Calculated properties

diamond cubic Si (Fd-3m), interstitial Mn, with the pure elements as reservoirs
functional: r2SCAN with HSE06 band edges
remark: a lower state may be missing
formation energy ΔE_f with the Fermi level at the center of the bandgap: 1.37 eV
ground-state defect charge for E_F − E_V = E_g/2: 1 e

CCCC(ads) → CCC(ads) + C(ads) on Ru(10-15)
functional: RPBE//rev-vdW-DF2
transition-state energy relative to the adsorbed reactant: 1.07 eV

H interstitial near the Si(111) interface with SiO2, Δz = 2.5 Å into Si from interface 2, 2 Si bonded in the +1 state, 1 Si in the -1 state
functional: TASK
remark: one site in one model; the same calculation in HSE06 missed its lab check
energy of the +1/-1 charge transition level above the valence-band maximum of silicon: 0.62 eV

Al2O3/Al0.25Ga0.75N(0001), model's 15 Al atoms bonded to four O in the amorphous Al2O3 in a stack
functional: PBEsol on HSE06 geometries
remark: atoms' shifts narrowly missed their lab check; one small model of the interface; the glass has partly ordered; the frozen core made Al's shifts 12% off in test molecules; includes this model's interface dipole
average initial-state aluminum 2p core-level binding energy shift with respect to the mean line position within the Al0.25Ga0.75N: 0.35 eV
minimum aluminum 2p binding energy shift excluding final-state effects, measured from the average line inside the Al0.25Ga0.75N: -0.18 eV
maximum aluminum 2p binding-energy shift neglecting final-state relaxation, relative to the Al0.25Ga0.75N-interior mean: 0.81 eV

zinc-blende Ge0.5Si0.5 (F-43m, cubic), O_Ge, ordered structure, neutral defect, O relaxed off-site, resembling an interstitial–vacancy pair, defect concentration 1×10²⁰ cm⁻³
functional: r2SCAN + T-matrix and Boltzmann transport
remark: this method missed its lab check; the real, disordered material conducts heat much less well
relative reduction in κ_ph (300 K): 76 %
additional thermal resistivity at 300 K: 25 m K/kW

HfNiP (Pnma), r2SCAN structure, axes b < a < c
functional: HSE06 + Boltzmann transport with a constant relaxation time
remark: the same calculation in r2SCAN missed its lab check on Hall coefficients for a constant mean free path; a component's sign depends on the scattering that is assumed
ordinary Hall effect (OHE) coefficient in a weak a-axis magnetic field at 295 K (negative for electrons): 3.27 ×10⁻¹⁰ m³/C
normal Hall coefficient at 295 K (low field along b, negative for n-type conduction): 0.991 ×10⁻¹⁰ m³/C
ordinary weak-field Hall coefficient at 295 K with the field along the c axis (negative for electron-like carriers): 9.46 ×10⁻¹⁰ m³/C
ordinary ⟨R_H⟩ (295 K, B → 0, orientation average): 4.57 ×10⁻¹⁰ m³/C

HfO2(-111) (monoclinic, hydroxylated, 2.3 terminal OH nm⁻² + 2.3 bridging OH nm⁻²), C atom (in C3H9HfNO; bonded to 2 H, N and C) of the adsorbed product of the step (O)2Hf(NEtMe)2* + H2O → (O)2Hf(NEtMe)(OH)* + HNEtMe (earlier: Hf(NEtMe)4 binds at O-H and loses NEtMe as HNEtMe, then the grafted group loses NEtMe as HNEtMe to another O-H), at a coverage of 0.76/nm²
functional: PBEsol ΔSCF on r2SCAN+rVV10 geometries
remark: not checked against measurements; the product may have lower forms
C 1s chemical shift referenced to the carbon atom bonded to 2 H, N and C in the free tetrakis(ethylmethylamido)hafnium molecule: -0.07 eV

reaction [CH3][N]1[SiH]2[N]([CH3])[C]12[CH3]* → cyclo[C(CH3)(NCH3)N(CH3)SiH]* on Ir(111)
functional: harmonic transition-state theory on r2SCAN+rVV10//rev-vdW-DF2
remark: the same calculation in rev-vdW-DF2 missed its lab check on barriers; a pose with a barely broken bond is lower; it probably has a faster way to split; further bonds break past the saddle
log10(k_1/s⁻¹), forward step, T = 200 °C: 8.9
log10(k_1/s⁻¹), forward step, T = 300 °C: 9.6
log10(k_1/s⁻¹), forward step, T = 400 °C: 10.1

LaNiIn4 (Cmcm, orthorhombic), geometry optimized at the r²SCAN level, axis convention a < c < b
functional: r2SCAN + Boltzmann transport with a constant mean free path
remark: this method missed its lab check
apparent Hall density at T = 295 K based on the magnitude of the average R_H: 2.70 ×10²² cm⁻³
μ_H/λ at 295 K (mean free path λ in nm): 1.18 cm² V⁻¹ s⁻¹

aqueous half-reaction [Ce(HO2)2(H2O)5]²⁺ + e⁻ ⇌ [Ce(HO2)2(H2O)5]⁺, ligand, in any protonation state: peroxide
functional: ωB97M-V/SMD//B3LYP-D4 with 12 explicit outer waters
remark: the method's mean absolute error on like measurements is 0.19 V
standard potential E° vs. SHE: 1.12 V

InGaZnO4 (P2/m, monoclinic), Hf_In-V_Ga complex, Ga and Zn ordered in rows, charge -1, spin 1/2, on the In site with 6 O at a mean 2.19 Å, about C1 symmetry, nucleus: O with 2 Ga at 1.90 to 1.91 Å and 1 Zn at 1.99 Å, 2.61 Å from the atom with the most spin
functional: DFT-HSE06
¹⁷O A_iso: -5.74 MHz
A_dip(¹⁷O) (A∥ = A_iso + 2A_dip): -5.82 MHz
C_Q(¹⁷O): 5.03 MHz
electric field gradient asymmetry parameter: 0.57
∫(ρ↑ − ρ↓) dV over the atom's Voronoi cell: 0.029 electrons
s-projected spin magnetization within the atom's PAW sphere: 0.001 electrons

β-Si3N4 (0001) with surface densities of 6.0 nm⁻² for NH2 and 6.0 nm⁻² for NH, C atom (in C4H12NSi; bonded to 3 H and C; one of 2 alike) of the adsorbed product of the step N-H* + SiH2(NEt2)2 → N-SiH2(NEt2)* + HNEt2, at a coverage of 0.67/nm²
functional: r2SCAN ΔSCF on r2SCAN+rVV10 geometries
remark: its lab check passed, but had no case like this; the product may have lower forms
C 1s core ionization energy (relative to the vacuum level of the surface with no adsorbate, calibrated using one experimental peak): 289.32 eV

first transition state in the aqueous cleavage of the Si-O bond of Si(OSi(OH)3)F2-OSi(OH)3 (a cluster model of SiO2) by OH⁻, 3 further explicit waters, etchant at 1 mol/L, associative path; at this point: Si-O forms and H transfer
functional: ωB97M-V/SMD//B3LYP-D4
Si-O WBO (bond to leaving group): 0.69
partial charge on the central Si from IAO population analysis: 1.99 e
charge of the departing O atom in the intrinsic atomic orbital basis: -1.02 e
Wiberg index of the developing Si···O bond: 0.37

surface step MoO2I2* + Al* → MoO2I* + AlI* on an Mo(321) slab carrying 5.4 preadsorbed Al atoms per nm², 1.11 nm² of surface per periodic cell
functional: r2SCAN+rVV10//rev-vdW-DF2
remark: the same calculation in rev-vdW-DF2 missed its lab check on clean surfaces' barriers; it may split as it lands
activation energy E_a (reference: reactants adsorbed separately): 0.15 eV

Al (Fm-3m, cubic), In_Al at the 1/2⟨110⟩ edge dislocation, b = 1/2⟨110⟩, ξ ∥ ⟨112⟩, (111) glide plane, defect repeated periodically every 9.8 Å along the line
functional: DFT-PBEsol
remark: the same calculation in r2SCAN missed its lab check
dislocation binding energy E_b (E_b > 0 means attraction): 0.36 eV

Fe + As system (two neutral atoms in free space), lowest-energy state found, with respect to the isolated atoms
functional: scalar-relativistic LDA
remark: not checked against measurements
interaction potential at an internuclear distance of 1.2 Å: 34.32 eV
interaction potential at an internuclear distance of 1.3 Å: 20.08 eV
interaction potential at an internuclear distance of 1.4 Å: 10.61 eV
interaction potential at an internuclear distance of 1.5 Å: 4.675 eV
interaction potential at an internuclear distance of 1.6 Å: 0.998 eV
interaction potential at an internuclear distance of 1.8 Å: -2.438 eV